First-principles data

corundum (aluminum oxide), Y-Zn pair (Y_Al–Zn_Al), charge +1, spin 1, about C1 symmetry, nucleus: Al with 6 O at 1.83 to 2.01 Å, 1.89 Å from the atom with the most spin
functional: PBEsol on HSE06 geometries
e²qQ/h of ²⁷Al: -2.54 MHz
Voronoi spin population of the atom: -0.004 electrons